Simulation summary

DFT (r2SCAN) predicts that P diffusion along the (21-31) twin boundary in hcp Ru (remark: this method missed its lab check; may depend on the cell's width) has a minimum activation energy over directions, referenced to bulk diffusion of -2.17 eV and a difference between grain-boundary and bulk activation energies plus segregation energy (lowest-barrier direction) of -4.17 eV.
DFT-PBEsol gives S diffusion along the Σ17 (410)[001] symmetric tilt grain boundary in fcc Cu (remark: the same calculation in r2SCAN missed its lab check; may depend on the cell's width) a minimum activation energy over directions, referenced to bulk diffusion of -0.97 eV and a difference between grain-boundary and bulk activation energies plus segregation energy (lowest-barrier direction) of -1.91 eV.